Calculated properties

compound; space group; case; functional; remark; result
Ta2VC3; P-3m1, no. 164; -; DFT (PBEsol); -; density of states within about 0.4 eV of the Fermi level 0.404 states/eV per atom
CdSnTe3; R3m, no. 160; vanadium atom occupying a Sn lattice site, 1 out of 7; DFT (PBE); -; "density of states within about 0.4 eV of the Fermi level 0.604 states/eV per atom; spin polarisation near the Fermi level 0.70 %; net spin moment of the cell 1.784 μB; largest spin moment on one atom 1.600 μB"
CuZnO2; P3m1, no. 156; neutral point defect Zn_{Cu} (site 3 of 3), 48-atom simulation cell; DFT-LDA; -; density of states within about 0.4 eV of the Fermi level 0.658 states/eV per atom
CoNiRuSi6; Imm2, no. 44; -; TPSS; -; density of states within about 0.4 eV of the Fermi level 0.344 states/eV per atom
Ti4CN3; P4/mmm; O substituting for N (site 2 of 2), 1 in 12; DFT (PBE); -; density of states within about 0.4 eV of the Fermi level 0.367 states/eV per atom
Ta6GaPb; Pm-3, no. 200; neutral point defect V_{Ga}, 32-atom simulation cell; DFT (PBE); -; density of states within about 0.4 eV of the Fermi level 1.015 states/eV per atom
Li2In2TaNb3N8; C222; -; DFT (PBE); doubtful: the average over energy may be far from the value at the Fermi level itself, and can even change the other way; density of states within about 0.4 eV of the Fermi level 0.271 states/eV per atom
WZrS3Se; P3m1, no. 156; neutral point defect Zr_{W}, 24-atom simulation cell; PBE+D3(BJ); doubtful: the average over energy may be far from the value at the Fermi level itself, and can even change the other way; density of states within about 0.4 eV of the Fermi level 0.426 states/eV per atom
NaAlSi; P4/nmm; neutral Na-on-Al antisite, 24-atom cell; r2SCAN meta-GGA; -; density of states within about 0.4 eV of the Fermi level 0.203 states/eV per atom
L12 scandium trialuminide; Pm-3m, no. 221; neutral point defect N_{i}, 32-atom simulation cell; DFT-LDA; -; density of states within about 0.4 eV of the Fermi level 0.339 states/eV per atom
ZrTa5C6; P-3m1, no. 164; point defect Sc_{Ta} (site 3 of 3), doped with 20% scandium; optB88-vdW; -; density of states within about 0.4 eV of the Fermi level 0.266 states/eV per atom
epsilon-FeSi-type nickel monosilicide; -; -; r2SCAN meta-GGA; -; density of states within about 0.4 eV of the Fermi level 0.328 states/eV per atom
In2GaSbAs2; P3m1; Ge substituting for As (next to 3 Ga and 1 In), 1 in 8; DFT-LDA; -; density of states within about 0.4 eV of the Fermi level 0.129 states/eV per atom
ZrTiN2; P-6m2; Ta substituting for Zr, 25% Ta; DFT (PBEsol); -; density of states within about 0.4 eV of the Fermi level 0.354 states/eV per atom
TiCo6Ge6; P6/mmm; -; DFT (PBE); -; density of states within about 0.4 eV of the Fermi level 0.838 states/eV per atom
VMoO2; P-3m1, no. 164; point defect Mn_{Mo}, doped with 25% manganese; DFT (PBE); -; "density of states within about 0.4 eV of the Fermi level 0.625 states/eV per atom; spin polarisation near the Fermi level 4.83 %; net spin moment of the cell 3.299 μB; largest spin moment on one atom 3.478 μB"
HfScW2Mo2; Imm2; -; AM05; -; density of states within about 0.4 eV of the Fermi level 0.785 states/eV per atom
FeCo3PtNi3; P-4m2, no. 115; -; DFT (PBE); -; "density of states within about 0.4 eV of the Fermi level 1.118 states/eV per atom; spin polarisation near the Fermi level -50.44 %; largest spin moment on one atom 2.639 μB"
Ti3CN2; C2/m; Hf substituting for Ti (site 1 of 2), 1 in 15; r2SCAN meta-GGA; -; density of states within about 0.4 eV of the Fermi level 0.331 states/eV per atom
LuSc2N3; P-3m1; -; DFT (PBE); -; density of states within about 0.4 eV of the Fermi level 0.043 states/eV per atom
C54-titanium disilicide; -; neutral point defect V_{Si}, 36-atom simulation cell; DFT (PBE); -; density of states within about 0.4 eV of the Fermi level 0.448 states/eV per atom
Hf5WMo2N8; Pm; -; rVV10; -; density of states within about 0.4 eV of the Fermi level 0.292 states/eV per atom
TaNbN; P1, no. 1; -; DFT (PBEsol); -; "density of states within about 0.4 eV of the Fermi level 0.391 states/eV per atom; energy of mixing from Nb2N and Ta2N in the P-31m structure -4.660 meV/atom"
Sn2Si3C4Ge; Cm; -; DFT-LDA; -; density of states within about 0.4 eV of the Fermi level 0.101 states/eV per atom